Simulation summary

The reaction Ta-O-H* + GaMe3 → Ta-O-GaMe2* + CH4 (next cycle's ligand exchange; following O-H* + TaCl5 → O-TaCl4* + HCl and then O-TaCl4* + H2O → O-TaCl3(OH)* + HCl and then O-TaCl3(OH)* + H2O → O-TaCl2(OH)2* + HCl and then O-TaCl2(OH)2* + H2O → O-TaCl(OH)3* + HCl and then O-TaCl(OH)3* + H2O → O-Ta(OH)4* + HCl; the grafted Ta is bonded to one O and one OH of the surface) on SiO$_{2}$(101) (α-cristobalite, 4.9 single silanols/nm²) (cell area 1.63 nm²) was studied in transition-state theory on HSE06-D3(BJ)//r2SCAN+rVV10 (remark: r2SCAN+rVV10 missed its lab check on barriers; other bonds change too), where its log10 k for the surface reaction of the adsorbed reactant (k in s⁻¹, 300 °C) equals 6.3 and its log10 k for the surface reaction of the adsorbed reactant (k in s⁻¹, 400 °C) equals 7.2.
Within RPBE//r2SCAN+rVV10, the reaction Cu* + 2 Cl* + 2 Htfac(g) → Cu vacancy + Cu(tfac)2(g) + 2 HCl(g) (tfac = trifluoroacetylacetonate) at a top Cu atom (originally bonded to 4 Cl) on (001) surface of CuCl$_{2}$ (1.67 nm² supercell) (remark: r2SCAN+rVV10 missed its lab check on which materials etch; a lower magnetic state may exist; its electronic state is in doubt) is found to have a total reaction energy per atom removed of 1.41 eV.
Within ωB97M-V//r2SCAN+rVV10, the etch reaction LaF3(s) + 3 Hdmae(g) → La(dmae)3(g) + 3 HF(g) (dmae = 2-dimethylaminoethoxide) of LaF$_{3}$ bulk phase (P-3c1) (remark: only r2SCAN+rVV10 has a lab check's verdict) is found to have a total reaction energy per atom removed of 5.21 eV.
The reaction Ga-O + HCl → Ga-Cl + H-O of one molecule with one Ga-O bond in amorphous Ga2O3 (at one 2.01 Å bond picked as typical, with the attacked Ga bonded to 6 O, and the leaving O to 3 Ga at angles of 107° and 131° to the bond) was studied in PBE0-D3(BJ) on r2SCAN+rVV10 geometries (remark: a learned potential made the glass), where its theoretical E$_{g}$(Γ) before the molecule arrives equals 4.38 eV.
Within harmonic transition-state theory on rev-vdW-DF2, the reaction ScCp3* → ScCp2* + (Cp)* on Al/Sc-terminated Al3Sc(111) precovered with 2.5 (Cp) per nm² (supercell area of 2.03 nm²) (remark: this method missed its lab check on clean surfaces' barriers; the surface itself rearranges; an adsorbed state may be short-lived; only an estimate, as no saddle converged; may be too fast, as any rise to the separated fragments isn't counted) is found to have a log10 of the forward rate constant in s⁻¹ at 200 °C of 5.7, a log10 of the forward rate constant in s⁻¹ at 300 °C of 7.1 and a log10 of the forward rate constant in s⁻¹ at 400 °C of 8.0.
A C atom (bonded to 3 H and C; one of 2 alike) of intact adsorbed iPrOH on clean Ru(0001) surface (surface coverage 0.99 nm⁻²) was studied in RPBE ΔSCF on r2SCAN+rVV10 geometries (remark: not checked against measurements), where its core-level C 1s binding-energy shift (relative to C bonded to 3 H and C in gaseous iPrOH, a mean over 2 such atoms, after adding the adsorbate-free surface's work function) equals -1.09 eV.
Within r2SCAN, interstitial Na at the 30° Shockley partial in C (Fd-3m) (Burgers vector 1/6⟨112⟩, line along ⟨110⟩, glide plane (111), core structure: glide set, with its core atoms paired along the line, one defect per 10.1 Å of line) (remark: this method missed its lab check in Si) is found to have a defect–dislocation binding energy for q = +1, positive for attraction of 9.10 eV, a defect–dislocation binding energy for q = 0, positive for attraction of 9.49 eV and a defect–dislocation binding energy for q = -1, positive for attraction of 9.62 eV.
The band of the rock of NH2 bonded to Hf and Si (mixed with the twist of NH2 bonded to Hf and Si; one mode per cell) at the reacting site before the step N-HfCl3* + N2H4 → N-HfCl2(NHNH2)* + HCl (earlier: HfCl4 binds at N-H and loses Cl as HCl) on β-Si3N4(0001) with 6.0 NH2 and 6.0 NH per nm² (1.5 nm² cell) was studied in r2SCAN+rVV10 (remark: not checked against measurements; less sure, as it couples to atoms that were held), where its IR band intensity per simulation cell (electric field along the surface normal) equals 0.4 km/mol.
A Hf atom (in C8H25HfN4; bonded to 4 N, and to 2 O of the surface) of reacted Hf(NMe2)4 (split into C6H18HfN3 (on O) and C2H7N (with H from the slab, with no bond to the surface)) on (OH + H)/GaN(10$\bar{1}$0) (one Ga-OH bond per top Ga, one N-H bond per top N) (surface coverage 1.01 nm⁻²) was studied in r2SCAN+rVV10 (remark: other products may be lower), where its minimum bond distance r$_{min}$(Hf–N) equals 2.06 Å, its longest Hf–N bond length equals 2.60 Å, its minimum Hf–O bond distance to the substrate equals 2.02 Å, its longest Hf–O(surf) bond length equals 2.39 Å and its vertical distance above the highest heavy atom of the adsorbate-free surface equals 1.6 Å.
Within HSE06 ΔSCF on r2SCAN+rVV10 geometries, a surface Al atom (bonded to 4 O; 2.2 Å below the adsorbate-free surface's top heavy atom) beside intact adsorbed pyridine on bare amorphous Al$_{2}$O$_{3}$ substrate (surface coverage 0.90 nm⁻²) (remark: one small patch, and a learned potential made the glass; a bond of the surface opens) is found to have a ΔE$_{B}$(Al 2p3/2) relative to the substrate line of 0.38 eV.
Within DD-r2SCAN + one-dimensional multiphonon theory with HSE06 coupling, a substitutional Ag impurity at the Mg site in rock salt MgO (spin-polarized, total moment 1 μB at charge state +2 and 2 μB at charge state +1) (remark: the carrier changes its orbital on the way; from an extrapolated curve; other routes probably dominate; depends on where the coupling is taken; such values missed their lab check badly, and real capture can be far faster) is found to have a hole capture cross-section σ$_{p}$ at room temperature via direct multiphonon emission, defect charge q = +1 before capture of 3.5e-21 cm².
The reaction Se-Se + CH3OH → Se-OCH3 + H-Se of one molecule with one Se-Se bond in amorphous GeSe2 (at one 2.35 Å bond picked as typical, with the attacked Se bonded to 1 Se and 1 Ge, and the leaving Se to 1 Se and 1 Ge at an angle of 100° to the bond) was studied in r2SCAN+rVV10 (remark: not checked against measurements; a learned potential made the glass), where its ΔE(free molecule + empty glass → pre-reaction complex) equals -0.47 eV.
Within RPBE//rev-vdW-DF2, the reaction AlH$_{3}$(N(CH$_{3}$)$_{3}$)* → AlH$_{3}$* + N(CH$_{3}$)$_{3}$* on Mo(110) carrying 5.3 preadsorbed Br per nm² (supercell area of 1.12 nm²) (remark: the layer rearranges into a higher form than its reference, and a lower one may exist; the clean surface was searched harder than the layer; only an estimate, as no saddle converged) is found to have a transition-state destabilization relative to the clean surface, both energies referenced to the gas (positive = less stable) of 0.87 eV.
Within rev-vdW-DF2, the band of the antisymmetric Hf-O stretch of O bonded to two Hf and Ru (mixed with the antisymmetric Hf-O stretch of O bonded to three Hf and Ru; Ru-C stretch of CH bonded to two C and Ru; one mode per cell) at the reacting site after the step O-H* + RuCp2 → O-Ru(C5H5)* + CpH on hydroxylated monoclinic HfO2(-111), with 2.3 terminal OH and 2.3 bridging OH per nm² (1.3 nm² cell) (remark: such values missed their lab check in r2SCAN+rVV10; the product may have lower forms; less sure, as it couples to atoms that were held) is found to have an ω$_{harm}$ of 422 cm^-1.
Within binary-encounter-Bethe (BEB) theory on G0W0 levels//ωB97X-D3(BJ), gaseous hmds (name: bis(trimethylsilyl)aminyl radical) (remark: not checked against measurements) is found to have a total EI cross section (70 eV) of 28.3 Å², a total EI cross section (100 eV) of 27.1 Å², a total EI cross section (200 eV) of 21.0 Å², a total EI cross section (500 eV) of 12.0 Å² and a total EI cross section (1000 eV) of 7.24 Å².
Within HSE06 on r2SCAN geometries, an In atom (bonded to 5 O; to 6 O without the defect; 2.28 Å from the defect) at an O vacancy with one H 2.6 Å away (charge -1; as H on metal; the missing O was bonded to 3 In and 1 Zn; the metals nearest to the vacant site are In at 1.8 Å, Zn at 2.3 Å, In at 2.3 Å, In at 2.6 Å and Zn at 2.8 Å) in amorphous In-Ga-Zn oxide (In:Ga:Zn = 2:1:3) (remark: such values missed their lab check, which had only other elements; a learned potential made the glass; it may ionize in a larger cell; metals trap two of the electrons, and in HSE06 such forms are almost never as stable as charge +1; the sign means little, as η is near 1) is found to have a C_Q (e²qQ/h) of ¹¹⁵In of 128 MHz.
Ag diffusion in bulk Rh was studied in PBEsol (remark: the same calculation in r2SCAN missed its lab check), where its migration barrier of the Ag_Rh–V_Rh complex equals 1.98 eV.
Within RPBE on r2SCAN geometries, Re diffusing by the vacancy mechanism in RhAl (Pm$\bar{3}$m, cubic) (Rh-site substitutional–vacancy pair, vacancy also on the Rh site) (remark: not checked against measurements) is found to have an E$_{b}$(solute–vacancy), with E$_{b}$ > 0 for attraction of -0.07 eV.
Within r2SCAN on HSE06 geometries, the B–Zr complex ($\mathrm{B_{Al}}$–$\mathrm{Zr_{Al}}$) in 2H-AlN (charge -1, spin 1, about Cs symmetry, nucleus: Zr with 5 N at 2.13 to 2.60 Å, part of the defect and with the most spin) (remark: hardly checked against measurements for such a metal; sensitive to the k-mesh; much of the isotropic part may be the PAW potential's error; the isotropic part is numerically unsure by about 3 MHz; the orbital term is left out, and may be large; the isotropic part lacks core polarization; in a test radical the isotropic part was over 25% off the all-electron value) is found to have an isotropic hyperfine parameter a for zirconium-91 of -10.5 MHz.
An O atom (bonded to 1 Ga and 2 Zn; 3.14 Å from the defect) at an O vacancy with one H 2.1 Å away (charge -1; as H on metal; the missing O was bonded to 1 Ga and 3 Zn; the metals nearest to the vacant site are Ga at 1.5 Å, Zn at 1.7 Å, Zn at 1.8 Å, Zn at 2.0 Å and Zn at 3.3 Å) in non-crystalline In–Ga–Zn oxide with [In]:[Ga]:[Zn] = 1:1:2 was studied in LAK on r2SCAN geometries (remark: such values missed their lab check; a learned potential made the glass; it may ionize in a larger cell; metals trap two of the electrons, and in HSE06 such forms are almost never as stable as charge +1), where its C_Q (e²qQ/h) of ¹⁷O equals 4.50 MHz.
Within PBEsol ΔSCF on HSE06 geometries, an O atom (bonded to 3 Hf at 2.08 to 2.17 Å; 0.8 Å into the amorphous HfO2 from the interface) in a stack of amorphous HfO2 on amorphous In3GaZn2O8 (remark: atoms' shifts narrowly missed their lab check; one small model of the interface) is found to have a ΔBE(O 1s) vs. the amorphous HfO$_{2}$ interior mean of 0.08 eV, an initial-state ΔBE(O 1s) vs. mean line in the a-HfO$_{2}$ interior of 0.16 eV and a core-hole screening contribution to the O 1s shift with respect to the average line in the interior of the amorphous HfO$_{2}$ of -0.08 eV.
Within r2SCAN with half a core hole, an O atom (neighbours Zn at 2.02 Å (which has 4 O), In at 2.12 Å (5 O), Zn at 2.16 Å (5 O), In at 2.19 Å (4 O); 2.85 Å from the defect) at an O vacancy (charge 0; the missing O was bonded to 2 In and 1 Zn; nearest metals Zn at 1.6 Å, In at 1.7 Å, In at 1.8 Å, In at 3.3 Å and Zn at 3.6 Å) in amorphous In-Zn mixed oxide with a molar In-to-Zn ratio of 1:2 (1 eV broadening, energies calibrated against the measured ZnO peak) (remark: such values missed their lab check; a learned potential made the glass) is found to have an O K-edge onset energy (σ = 0.25 Mb) of 530.79 eV, an intensity-weighted mean energy of the O K-edge absorption (528–548 eV) of 538.39 eV, a position of the 1st of 5 absorption peaks at the O K edge of 531.9 eV, a hν at the 2nd of 5 O K-edge absorption maxima of 534.5 eV, a position of the 3rd of 5 oxygen K-edge X-ray absorption peaks of 536.8 eV and an O K-edge NEXAFS peak position (4th of 5) of 540.6 eV.
Within rev-vdW-DF2, an ordered monolayer of the carboxylic acid C7HF5O2 (R-COOH → RCOO* + ½ H2, R = pentafluorophenyl) on uncoated RuAl(110) substrate (molecules packed at 2.66 per nm², 1 to a cell) (remark: this kind of calculation missed its lab check; r2SCAN+rVV10's magnetism here may be an artefact; such tilts were far too large) is found to have a chain tilt with respect to the substrate normal of 1 °.
Within PBEsol, the open step along [11-2] on the (111) surface of Ni (Fm$\bar{3}$m, cubic) (10-fold coordinated Ni atom (neighbors within 2.94 Å) on the stepped (465) surface with 12.2 Å wide terraces and unreconstructed single-layer steps) is found to have an outward displacement from the bulk position normal to the vicinal surface of 0.04 Å, an average change from bulk in the lengths of bonds to neighboring atoms of -0.1 %, a mean energy of the filled d states (E$_{F}$ set to zero) of -1.90 eV and a local magnetic moment of 0.66 Bohr magnetons.
Within LDA on r2SCAN+rVV10 geometries, an unsupported (001) nanosheet comprising 6 cationic layers of orthorhombic Pca21-ZrO$_{2}$ (polarization along c, 1×2 surface cell, positive and negative polar surfaces bearing 2 OH⁻ and 2 H⁺ respectively, In-doped (2 on Zr sites, with 1 O vacancy, per 53 Å² cell), dopants in the surface cation layer on the positive side) (remark: not checked against measurements; includes a lasting rearrangement of the host) is found to have an E$_{sol}$(In) per In, bixbyite In$_{2}$O$_{3}$ absorbed, monoclinic ZrO$_{2}$ expelled of 0.074 eV per In.
Within DD-PBE0, O_i defect in amorphous In-Zn oxide, cation ratio In:Zn = 5:1 (site hosting a peroxo group at defect charge 0, each O bound to two In (2.12, 2.19 Å for one and 2.18, 2.42 Å for the other), Fermi level at the bottom of the conduction band, with respect to 1/2 O$_{2}$) (remark: a learned potential made the glass; not checked against measurements, and a related check on crystals missed; one site in one model) is found to have a formation energy of the defect in the -2 charge state of -0.44 eV.
Within transition-state theory on r2SCAN+rVV10 with PBEsol's prefactor, a single Pd adatom at a step along the close-packed direction of Pd(100) (remark: this method missed its lab check on barriers; the slab's magnetism may be an artefact) is found to have a per-path rate constant for hopping along the foot of the step at 25 °C of 16000 s⁻¹, a per-path rate constant for hopping along the foot of the step at 100 °C of 740000 s⁻¹, a per-path rate constant for hopping along the foot of the step at 250 °C of 6.1e+07 s⁻¹ and a per-path rate constant for hopping along the foot of the step at 400 °C of 7e+08 s⁻¹.
Within RPBE at r2SCAN's lattice, the Cl–P complex ($\mathrm{Cl_{C}}$–$\mathrm{P_{C}}$) in 4H-SiC (4H polytype, charge 0, Cs symmetry, local vibrational mode: the 3rd highest of 3, in a phonon gap) (remark: its lab check passed, but had no case like this) is found to have a harmonic vibrational wavenumber of 641 cm^-1.
Pd segregant at the Al-terminated Rh(111)/α-Al$_{2}$O$_{3}$(0001) coincidence interface (1 solute per 0.75 nm², 3:1 surface unit cell match, twist angle 30°, Al$_{2}$O$_{3}$ strain -2.2% and -2.2%) was studied in RPBE (remark: not checked against measurements; an idealized interface, with no sites tried inside the Al2O3; the cell's two interfaces act on each other across the thin layer), where its minimum segregation energy over all sites, relative to a substitutional site in bulk Rh (negative if bound) equals -0.22 eV.
Within PBE0-D3(BJ)//ωB97X-D3(BJ), the prereaction complex for gas-phase formation of BCl(NH$_{2}$)$_{2}$ and HCl from BCl$_{2}$NH$_{2}$ and NH$_{3}$ by protonolysis (singlet state) (remark: not checked against measurements) is found to have an enthalpy relative to the separated reactants at 298 K of -39.7 kJ mol⁻¹.
Within HSE06, H interstitial near SiO$_{2}$ on both polar faces of Al$_{0.25}$Ga$_{0.75}$N (2.4 Å into the amorphous SiO2 from interface 1, the metal face, (0001), of Al0.25Ga0.75N against SiO2, bonded to 1 O at charge +1, bonded to 1 Al + 1 Si at charge -1, Fermi level at the VBM of Al0.25Ga0.75N, against H2 molecules) (remark: one site in one model; its depth differs with its charge; not checked against measurements) is found to have a formation energy, charge state -1 of 2.99 eV.
A substitutional Ni impurity at the Ti site in rutile TiO$_{2}$ (charge +1, spin 1/2, about C1 symmetry, nucleus: O with 1 Ni at 1.85 Å and 2 Ti at 1.93 to 2.00 Å, 3.71 Å from the atom with the most spin) was studied in DD-PBE0 on HSE06 geometries (remark: this charge is never the stable one; the ground state is unsure), where its isotropic hyperfine parameter a for ¹⁷O equals 3.78 MHz, its electron–nuclear dipolar coupling constant T for ¹⁷O (A∥ = A$_{iso}$ + 2T) equals 3.80 MHz, its e²qQ/h for ¹⁷O equals -6.96 MHz and its Voronoi spin population of the atom equals -0.005 electrons.